formula  space group  system  theory  remark  result
Hf₀.₅Zr₀.₅O₂ in the polar orthorhombic Pca2_1 phase  -  uniform switching through the tetragonal structure, (101) film, ε_biax = 0%, one quasirandom Hf₁₆Zr₁₆O₆₄ cell  HSE06 on r2SCAN+rVV10 geometries  -  computed band gap (at the transition state) 6.05 eV
aqueous cleavage of the Zn-O bond of Zn(OH)(H2O)2-OZn(OH)(H2O)2 (a cluster model of an oxide of In, Ga, Zn or Sn, such as IGZO or ITO) by two HF  -  3 extra explicit H2O, [preassociated etchant] = 1 M, via initial coordination of the entering group to the metal  ωB97M-V/C-PCM//B3LYP-D4  this method missed its lab check; in ωB97M-V/SMD it lies below a neighboring minimum, so is no barrier from that side; includes the metal's uptake of water; the metal may hold too few waters; forms with a further bridge, which can be much lower, were left out  Gibbs energy of the fourth transition state relative to the separated reactants (Zn-O breaks, 25 °C) -51.8 kJ/mol
silicon (100) (clean p(2×2) buckled-dimer starting surface, added fluorine coverage 13.5 nm⁻²)  -  one impact of a neutral 5 eV F atom, perpendicular incidence, target point 0.1 Å from the highest Si, line 1.30 Å from F lying 0.8 Å above the top and 1.50 Å from F lying 0.6 Å above the top, substrate at 0 K  r2SCAN molecular dynamics  one trajectory, not a mean  greatest depth of the F (below the host's highest atom, negative above it) -0.51 Å; closest approach of the projectile to any F atom 1.80 Å; closest approach of the projectile to any Si atom 1.31 Å
bare Ir(111)  -  band of the C-H stretch of CH bonded to two C, Ir and Pt (2 modes per cell) at the reacting site after the step Pt(MeCp)Me3 → C9H15Pt* + H* (Pt(MeCp)Me3 dissociates at a C-H bond of the ring's methyl), 1.0 nm² cell  r2SCAN+rVV10  the product may have lower forms  mean length of the stretching bonds 1.086 Å; Cartesian force constant between the bond's two atoms (along the bond) 32.4 eV/Å²
bare anatase TiO2(101)  -  ordered monolayer of the thiol C6H5F9S (R-SH → RS* + H*, R = 1H,1H,2H,2H-perfluorohexyl, H* on a surface anion), 3.45 molecules per nm², 2 per cell  optB88-vdW on rev-vdW-DF2 geometries  not checked against measurements; protons moved, so the layer isn't quite the equation's product  reaction energy per molecule (from the uncoated surface and the gas, negative if favourable) -1.57 eV
(011̄2) surface of α-AlF₃ at its hexacoordinate site  -  reaction Al* + 3 F* + 3 C2H6(g) → Al vacancy + Al(C2H5)3(g) + 3 HF(g) at a top Al atom (originally bonded to 6 F), surface unit cell of 1.92 nm²  HSE06-D3(BJ)//r2SCAN+rVV10  r2SCAN+rVV10 missed its lab check on which materials etch  overall reaction energy per atom removed 11.17 eV
dissociation of adsorbed SiH₃CH₃ into adsorbed CH₃ and SiH₃ on Co/Si-terminated CoSi(100) with 0.6 1,4-diisopropyl-1,4-diazabutadiene (iPr-dad) per nm² already adsorbed  -  1.56 nm² cell, iPr-dad: 1,4-diisopropyl-1,4-diazabutadiene  r2SCAN+rVV10//rev-vdW-DF2  not checked against measurements; the energy of spin polarization is rev-vdW-DF2's; an adsorbed state may be short-lived; it may split as it lands; the slab's lower magnetic state isn't used  reaction energy (each species adsorbed separately) -0.37 eV
MoOF₄ adsorbed on F-precovered Mo(110) with 10.7 F atoms per nm²  -  1.12 nm² surface supercell  optB88-vdW//rev-vdW-DF2  the same calculation in rev-vdW-DF2 missed its lab check on clean surfaces; the layer rearranges into a higher form than its reference, and a lower one may exist; an adsorbed state may be short-lived; it may split as it lands; the layer has a lower arrangement that the search missed  change in adsorption energy from the clean surface (positive if weaker) 1.29 eV
cubic In₂O₃  -  aluminum–molybdenum complex (Al_In–Mo_In), charge +3, on the In site with 6 O at 2.18 Å and the In site with 6 O at 2.13 to 2.23 Å, atom: Mo with 6 O at 1.82 to 2.18 Å, part of the defect  r2SCAN ΔSCF  such values missed their lab check, which had only other elements; less sure, as charge may have moved towards the hole  core-level Mo 3d binding-energy shift (relative to Mo on In's site at charge +3) -0.08 eV; final-state (screening) part of the Mo 3d shift (relative to Mo on In's site at charge +3) 0.03 eV
metathesis reaction WH₂Br₃ + AlH₃ → WH₃Br₂ + AlH₂Br in the gas phase  -  -  transition-state theory with Eckart tunneling on CCSD(T)//ωB97X-D3(BJ)  not checked against measurements; in ωB97M-V at 300 °C it's limited by collisions, so only an upper bound; overstated, as the saddle lies below the reactants; the pair may be trapped as a complex; strong spin-orbit coupling is left out; its basis overbinds saddles with such heavy atoms, so the barrier is probably too low  log10 of the rate constant in cm³ molecule⁻¹ s⁻¹ (100 °C, high-pressure limit) -9.4; log10 of the rate constant in cm³ molecule⁻¹ s⁻¹ (200 °C, high-pressure limit) -9.3; log10 of the rate constant in cm³ molecule⁻¹ s⁻¹ (300 °C, high-pressure limit) -9.3; log10 of the rate constant in cm³ molecule⁻¹ s⁻¹ (400 °C, high-pressure limit) -9.3
BN  F-43m  C on B's site next to a vacancy of B, charge +1, spin 3/2, about Cs symmetry, nucleus: B with 4 N at 1.53 to 1.58 Å, 1.53 Å from the atom with the most spin  r2SCAN on HSE06 geometries  -  quadrupole coupling eQVzz/h of ¹¹B 0.31 MHz; net spin on the atom (in its Voronoi cell) -0.007 electrons
amorphous Ta₂O₅ with 4.7 OH groups/nm²  -  Zr atom (in C6H18N3Zr; bonded to 3 N, and to 2 O of the surface) of the adsorbed product of the step O-H* + Zr(NMe2)4 → O-Zr(NMe2)3* + HNMe2, 0.79 nm⁻² coverage  PBEsol ΔSCF on r2SCAN+rVV10 geometries  its lab check passed, but had no case like this; one small patch, and a learned potential made the glass; the surface is metastable, as it has a lower form; its calibration, in a metal, may not carry over; the product may have lower forms; less sure for a transition metal in a compound  core-level Zr 3d5/2 binding energy (from the vacuum level of the adsorbate-free surface, calibrated to one measured line) 185.01 eV